Simulation summary

1. otherwise H-covered 4H-SiC(000-1), reaction Al(CH3)3(g) → Al(CH3)2* + CH3* (dissociative adsorption) at two neighbouring top atoms (bare C and bare C), surface cell area 0.98 nm²: r2SCAN+rVV10 (remark: not checked against measurements) adsorption energy before reaction (negative if bound) -0.97 eV, reaction energy (from the separated reactants to the product) -4.10 eV
2. clean Si(001)-(2×1), reaction SiH4(g) → SiH3* + H* (dissociative adsorption) at neighbouring atoms of two dimers in one row (bare Si and bare Si), surface cell area 2.36 nm²: HSE06-D3(BJ)//r2SCAN+rVV10 (remark: not checked against measurements) adsorption energy before reaction (negative if bound) -0.56 eV
3. fluorinated m-HfO2(-111), F areal density 18.3 × 10¹⁴ cm⁻², ligand transfer F* + TiCl4 → Cl* + TiFCl3, which hands Cl to a top Hf atom (originally bonded to 5 F and 3 O; already with 1 Cl in place of as many F), surface unit cell of 1.31 nm²: HSE06-D3(BJ)//r2SCAN+rVV10 (remark: not checked against measurements; the starting surface has a lower form; the surface is metastable, as it has a lower form) adsorption energy before reaction (negative if bound) -0.71 eV, reaction energy (from the separated reactants to the adsorbed products, before desorption) -0.35 eV
4. α-Al2O3(0001), hydroxylated, 15.3 bridging OH groups/nm², reaction O-H* + WF6 → O-WF5* + HF (first ligand exchange), surface cell area 1.37 nm²: RPBE//r2SCAN+rVV10 (remark: not checked against measurements) adsorption energy before reaction (negative if bound) 0.63 eV, reaction energy (from the separated reactants to the separated products) 0.17 eV, reaction energy (from the separated reactants to the separated products, at the best site found) 0.14 eV, reaction energy (from the separated reactants to the adsorbed products, before desorption) -0.20 eV, desorption energy of the gaseous product 0.37 eV
5. otherwise hydrogen-terminated Si(001) 2x1 surface with rebonded SB-type steps, reaction PH3(g) → PH2* + H* (dissociative adsorption) at two neighbouring rebonded atoms at a step's foot (bare Ge and bare Ge), surface cell area 4.73 nm²: r2SCAN+rVV10 (remark: not checked against measurements) adsorption energy before reaction (negative if bound) -0.95 eV, reaction energy (from the separated reactants to the product) -1.99 eV
6. otherwise Cl-covered Ge(001) with a (2×1) reconstruction, reaction BH3(g) → BH2* + H* (dissociative adsorption) at the two atoms of one dimer (bare Ge and bare Ge), surface cell area 2.56 nm²: rev-vdW-DF2//r2SCAN+rVV10 (remark: not checked against measurements) adsorption energy before reaction (negative if bound) -1.13 eV
7. OH-terminated SiO2(101) (α-cristobalite, single silanols, 4.9 OH nm⁻²), etch step (*O)2ZrF2 + H2O(g) → (*O)ZrF2(OH)···*OH (H2O adding across the Zr-O back bond; once the site has reacted with 1 HF; Zr in place of the reacting Si atom; the site also has a dative bond to *OH), 1.63 nm² supercell: rev-vdW-DF2//r2SCAN+rVV10 (remark: not checked against measurements) adsorption energy before reaction (negative if bound) -0.85 eV, reaction energy (from the separated reactants to the product) -0.13 eV, reaction energy (from the separated reactants to the product, at the best site found) -0.22 eV
8. β-Si3N4(0001) surface with 6.0 NH2 and 6.0 NH groups per nm², etch step (*N)2(*NH)SiF + MeOH(g) → (*N)2SiF(OCH3)···*NH2 (MeOH adding across the Si-N back bond (to *NH)), surface unit cell of 1.50 nm²: ωB97M-V//r2SCAN+rVV10 (remark: not checked against measurements) adsorption energy before reaction (negative if bound) -0.48 eV, reaction energy (from the separated reactants to the product) 0.66 eV
9. bare rutile SnO2(110), reaction MoO2Cl2 → MoO2Cl* + Cl* (dissociative adsorption), 1.29 nm² cell: ωB97M-V//r2SCAN+rVV10 (remark: not checked against measurements; sensitive to the slab's thickness) adsorption energy before reaction (negative if bound) -2.02 eV, reaction energy (from the separated reactants to the product) -2.63 eV, reaction energy (from the separated reactants to the product, at the best site found) -3.53 eV
10. clean Si0.75Ge0.25(001)-(2×1), coherently strained to the Si lattice constant (−1.0%), reaction GeH4(g) → GeH3* + H* (dissociative adsorption) at the two atoms of one dimer (bare Si and bare Si), surface cell area 2.36 nm²: r2SCAN+rVV10 (remark: not checked against measurements; one random arrangement of the alloy) adsorption energy before reaction (negative if bound) -0.41 eV, reaction energy (from the separated reactants to the product) -2.34 eV
11. F-terminated bixbyite Y2O3(111) (3.1 F nm⁻²), ligand transfer F* + Si(CH3)4 → CH3* + SiF(CH3)3, which hands CH3 to a top Y atom (originally bonded to 3 O and 3 F), surface unit cell of 1.94 nm²: HSE06-D3(BJ)//r2SCAN+rVV10 (remark: not checked against measurements) adsorption energy before reaction (negative if bound) -0.59 eV, reaction energy (from the separated reactants to the separated products) 1.33 eV, reaction energy (from the separated reactants to the adsorbed products, before desorption) 0.14 eV, desorption energy of the gaseous product 1.18 eV
12. clean Si(001)-(2×1) with a subsurface Sn atom under the reaction site, reaction BH3(g) → BH2* + H* (dissociative adsorption) at the two atoms of one dimer (bare Si and bare Si), surface cell area 2.36 nm²: HSE06-D3(BJ)//r2SCAN+rVV10 (remark: not checked against measurements) adsorption energy before reaction (negative if bound) -2.10 eV, reaction energy (from the separated reactants to the product) -2.05 eV